Calculated properties

PBEsol predicts that ordered Mg0.5Cd0.25Zn0.25O (P3m1) (P3m1-type order, 40% pairs of dissimilar atoms) (remark: doubtful: it includes the strain energy of another functional's geometry) has an energy per atom referenced to the P3m1-ordered phase with 20% unlike pairs of -0.721 meV/atom.

HSE06@PBE gives Al6PAs3Sb2 (P3m1) (P = 6 GPa) a theoretical band gap E_g of 1.12 eV.

CHGNet 0.3.0 (machine-learned potential) predicts that MoZrP (P-62m) (+0.8% isotropic strain within the (0001) plane) has an E_strain of 1.275 meV/atom and an average in-plane stress (σ_xx + σ_yy)/2 (tensile > 0) of 1.445 GPa.

PBEsol gives TaHf (R-3m) (at the lattice parameters of TiTa) a mean distance to the closest neighbouring atom of 2.908 Å and an average of the 12 shortest interatomic distances from the Hf site of 2.912 Å.

PBE predicts that WMo (Cmmm) (-4.5% biaxial strain in the (001) plane) has a lowest optical phonon frequency at Γ (imaginary shown as negative) of 137.7 cm^-1.

rev-vdW-DF2 predicts that AlB2N3 (C2/m) has a ΔE_f of -1.04 eV per atom.

r²SCAN gives VTa3O8 (P2/m) (+1% isotropic strain within the (001) plane) a net magnetization of 0.28 μB per atom.

PBE predicts that Pd3Pt3Fe2 (Cmmm) (P = 20 GPa) has a V/N of 13.6 Å³/atom.